First-principles data

low-density a-InGaZnO₄ (ρ = 5.24 g/cm³), O atom (bonded to 3 In and 1 Zn; 3.58 Å from the defect) at interstitial H (charge -1; as H on metal; nearest metals In at 1.8 Å, In at 2.9 Å, Zn at 3.3 Å, In at 3.4 Å and Zn at 3.5 Å) by LAK on r2SCAN geometries (remark: such values missed their lab check; a learned potential made the glass; usually not the lowest form at this charge) -> C_Q(¹⁷O) 2.61 MHz
amorphous In-Ga-Zn oxide (In:Ga:Zn = 4:2:3), O atom (bonded to 4 In at 2.11 to 2.42 Å), defect-free, quenched sample 6 by r2SCAN with semicore states (remark: such values missed their lab check; a learned potential made the glass) -> C_Q(¹⁷O) -2.68 MHz
amorphous mixed oxide of indium, gallium and zinc in the atomic proportions 1:1:2, O atom (bonded to 1 In, 1 Ga and 1 Zn; 2.86 Å from the defect) at interstitial H (charge +1; as a hydroxyl; nearest metals Zn at 2.3 Å, Zn at 2.5 Å, Ga at 2.5 Å, In at 2.9 Å and Ga at 3.0 Å) by r2SCAN (remark: such values missed their lab check; a learned potential made the glass) -> C_Q(¹⁷O) 5.64 MHz, asymmetry η_Q of the quadrupole coupling tensor 0.35
a-In-Zn-O (cation ratio In:Zn = 2:1), O atom (bonded to 4 In; to 3 In without the defect; 3.40 Å from the defect) at interstitial H (charge -1; as a hydroxyl; nearest metals Zn at 2.3 Å, Zn at 2.5 Å, In at 2.7 Å, In at 2.9 Å and In at 2.9 Å) by LAK on r2SCAN geometries (remark: such values missed their lab check; a learned potential made the glass; it may ionize in a larger cell; metals trap two of the electrons, and in HSE06 such forms are almost never as stable as charge +1; includes a lasting rearrangement of the glass) -> C_Q(¹⁷O) 3.57 MHz
amorphous In-Zn oxide (In:Zn = 5:1), O atom (bonded to 3 In; to 4 In without the defect; 2.68 Å from the defect) at interstitial H (charge -1; as a hydroxyl; nearest metals In at 2.4 Å, In at 2.7 Å, In at 2.7 Å, In at 2.7 Å and In at 2.8 Å) by r2SCAN (remark: such values missed their lab check; a learned potential made the glass; it may ionize in a larger cell; metals trap two of the electrons, and in HSE06 such forms are almost never as stable as charge +1) -> C_Q(¹⁷O) 4.11 MHz, asymmetry η_Q of the quadrupole coupling tensor 0.11
amorphous mixed oxide of indium, gallium and zinc in the atomic proportions 1:2:1, O atom (bonded to 1 Ga and 2 Zn; 3.55 Å from the defect) at interstitial H (charge +1; as a hydroxyl; nearest metals Zn at 2.4 Å, In at 2.6 Å, In at 2.6 Å, Ga at 2.9 Å and Ga at 3.0 Å) by r2SCAN (remark: such values missed their lab check; a learned potential made the glass) -> C_Q(¹⁷O) 5.21 MHz, asymmetry η_Q of the quadrupole coupling tensor 0.18
amorphous In-Ga-Zn oxide (In:Ga:Zn = 1:1:4), O atom (bonded to 1 In and 3 Zn; 2.77 Å from the defect) at interstitial H (charge -1; as a hydroxyl; nearest metals Zn at 2.5 Å, Zn at 2.6 Å, In at 2.7 Å, In at 2.8 Å and Zn at 2.9 Å) by LAK on r2SCAN geometries (remark: such values missed their lab check; a learned potential made the glass; it may ionize in a larger cell; metals trap two of the electrons, and in HSE06 such forms are almost never as stable as charge +1) -> C_Q(¹⁷O) 3.11 MHz
amorphous In-Ga-Zn oxide (In:Ga:Zn = 2:1:2), O atom (bonded to 1 In and 2 Zn at 1.85 to 2.11 Å), defect-free, quenched sample 4 by HSE06 on r2SCAN geometries (remark: such values missed their lab check; a learned potential made the glass) -> C_Q(¹⁷O) 5.46 MHz
amorphous mixed oxide of indium, gallium and zinc in the atomic proportions 3:1:2, O atom (bonded to 3 In and 1 Zn; 2.99 Å from the defect) at interstitial H (charge -1; as H on metal; nearest metals Zn at 1.7 Å, In at 1.9 Å, Ga at 2.4 Å, Zn at 3.2 Å and In at 3.3 Å) by HSE06 on r2SCAN geometries (remark: such values missed their lab check; a learned potential made the glass; usually not the lowest form at this charge) -> C_Q(¹⁷O) -1.41 MHz
amorphous Ga-Zn oxide (Ga:Zn = 5:1), O atom (bonded to 3 Ga; 2.83 Å from the defect) at an O vacancy (charge 0; the missing O was bonded to 3 Ga; nearest metals Ga at 1.6 Å, Ga at 1.6 Å, Ga at 2.3 Å, Ga at 3.3 Å and Ga at 3.7 Å) by r2SCAN (remark: such values missed their lab check; a learned potential made the glass) -> C_Q(¹⁷O) 5.53 MHz, asymmetry η_Q of the quadrupole coupling tensor 0.33
a-In-Ga-O (cation ratio In:Ga = 1:1), O atom (bonded to 2 In and 2 Ga at 1.87 to 2.33 Å), no defects, quench #4 by LAK on r2SCAN geometries (remark: such values missed their lab check; a learned potential made the glass) -> C_Q(¹⁷O) -2.21 MHz
amorphous mixed oxide of indium, gallium and zinc in the atomic proportions 2:1:3, O atom (bonded to 2 In and 1 Ga; 3.68 Å from the defect) at interstitial H (charge -1; as H on metal; nearest metals Zn at 1.6 Å, Zn at 1.9 Å, Zn at 2.8 Å, Zn at 3.0 Å and In at 3.1 Å) by r2SCAN (remark: such values missed their lab check; a learned potential made the glass; the structure isn't a minimum in HSE06; usually not the lowest form at this charge) -> C_Q(¹⁷O) 4.58 MHz, asymmetry η_Q of the quadrupole coupling tensor 0.60
a-Ga-Zn-O (cation ratio Ga:Zn = 1:1), O atom (bonded to 1 Ga and 3 Zn; 3.46 Å from the defect) at interstitial H (charge -1; as a hydroxyl; nearest metals Ga at 2.5 Å, Ga at 2.5 Å, Zn at 2.5 Å, Zn at 2.6 Å and Zn at 2.8 Å) by HSE06 on r2SCAN geometries (remark: such values missed their lab check; a learned potential made the glass; metals trap two of the electrons, and in HSE06 such forms are almost never as stable as charge +1) -> C_Q(¹⁷O) 2.68 MHz
amorphous mixed oxide of indium, gallium and zinc in the atomic proportions 2:2:1, O atom (bonded to 3 In and 1 Ga; to 3 In without the defect; 3.67 Å from the defect) at interstitial H (charge -1; as a hydroxyl; nearest metals Ga at 2.4 Å, In at 2.4 Å, Zn at 2.5 Å, Zn at 2.7 Å and In at 3.1 Å) by HSE06 on r2SCAN geometries (remark: such values missed their lab check; a learned potential made the glass; metals trap two of the electrons, and in HSE06 such forms are almost never as stable as charge +1; includes a lasting rearrangement of the glass) -> C_Q(¹⁷O) -2.97 MHz
amorphous mixed oxide of indium, gallium and zinc in the atomic proportions 1:3:2, O atom (bonded to 1 Ga and 3 Zn at 1.91 to 2.23 Å), no defects, quench #5 by LAK on r2SCAN geometries (remark: such values missed their lab check; a learned potential made the glass; the sign means little, as η is near 1) -> C_Q(¹⁷O) -1.88 MHz
a-In-Ga-O (cation ratio In:Ga = 1:2), O atom (bonded to 3 Ga at 1.85 to 1.96 Å), no defects, quench #1 by HSE06 on r2SCAN geometries (remark: such values missed their lab check; a learned potential made the glass) -> C_Q(¹⁷O) 4.11 MHz
a-Ga-Zn-O (cation ratio Ga:Zn = 2:1), O atom (bonded to 3 Ga at 1.84 to 1.88 Å), no defects, quench #1 by r2SCAN (remark: such values missed their lab check; a learned potential made the glass) -> C_Q(¹⁷O) 5.63 MHz, asymmetry η_Q of the quadrupole coupling tensor 0.05
a-Ga-Zn-O (cation ratio Ga:Zn = 1:5), O atom (bonded to 2 Ga and 1 Zn at 1.80 to 1.97 Å), no defects, quench #1 by HSE06 on r2SCAN geometries (remark: such values missed their lab check; a learned potential made the glass) -> C_Q(¹⁷O) 5.72 MHz
a-In-Ga-O (cation ratio In:Ga = 2:1), O atom (bonded to 3 In and 1 Ga; 3.22 Å from the defect) at an O vacancy (charge +2; the missing O was bonded to 1 In and 2 Ga; nearest metals Ga at 2.1 Å, In at 2.4 Å, Ga at 2.6 Å, In at 3.3 Å and In at 3.3 Å) by HSE06 on r2SCAN geometries (remark: such values missed their lab check; a learned potential made the glass) -> C_Q(¹⁷O) -2.14 MHz
amorphous mixed oxide of indium, gallium and zinc in the atomic proportions 4:1:1, O atom (bonded to 2 In and 1 Zn; to 3 In and 1 Zn without the defect; 1.48 Å from the defect) at interstitial H (charge -1; as a hydroxyl; nearest metals In at 2.4 Å, Zn at 2.6 Å, In at 2.8 Å, In at 2.8 Å and In at 3.1 Å) by r2SCAN (remark: such values missed their lab check; a learned potential made the glass; metals trap two of the electrons, and in HSE06 such forms are almost never as stable as charge +1; includes a lasting rearrangement of the glass) -> C_Q(¹⁷O) 2.63 MHz, asymmetry η_Q of the quadrupole coupling tensor 0.78
amorphous mixed oxide of indium, gallium and zinc in the atomic proportions 3:2:1, O atom (bonded to 3 In and 1 Zn; 2.89 Å from the defect) at interstitial H (charge +1; as a hydroxyl; nearest metals Ga at 2.4 Å, In at 2.6 Å, Zn at 2.6 Å, Ga at 2.8 Å and In at 3.1 Å) by r2SCAN (remark: such values missed their lab check; a learned potential made the glass) -> C_Q(¹⁷O) 1.43 MHz, asymmetry η_Q of the quadrupole coupling tensor 0.48
amorphous In-Ga-Zn oxide (In:Ga:Zn = 5:1:3), O atom (bonded to 2 In and 2 Zn at 1.94 to 2.37 Å), defect-free, quenched sample 4 by r2SCAN with semicore states (remark: such values missed their lab check; a learned potential made the glass) -> C_Q(¹⁷O) 2.37 MHz
Ga₂O₃ with an amorphous structure, O atom (bonded to 3 Ga; 1.99 Å from the defect) at interstitial H (charge +1; as a hydroxyl; nearest metals Ga at 2.5 Å, Ga at 2.7 Å, Ga at 2.8 Å, Ga at 2.8 Å and Ga at 2.8 Å) by r2SCAN (remark: such values missed their lab check; a learned potential made the glass) -> C_Q(¹⁷O) 4.27 MHz, asymmetry η_Q of the quadrupole coupling tensor 0.61
amorphous mixed oxide of indium, gallium and zinc in the atomic proportions 2:1:1, O atom (bonded to 2 In and 2 Zn; 3.94 Å from the defect) at an O vacancy holding two H (charge +2; as one H on metal and a hydroxyl; the missing O was bonded to 3 In; nearest metals In at 1.9 Å, In at 2.1 Å, In at 2.3 Å, In at 3.1 Å and Ga at 3.3 Å) by HSE06 on r2SCAN geometries (remark: such values missed their lab check; a learned potential made the glass) -> C_Q(¹⁷O) -2.28 MHz